First-principles data

ordered In1.25Ga0.75O3 (space group P1) by PBE => enthalpy of mixing ΔH_mix from the Pbcn end members In2O3 and Ga2O3 14.29 meV/atom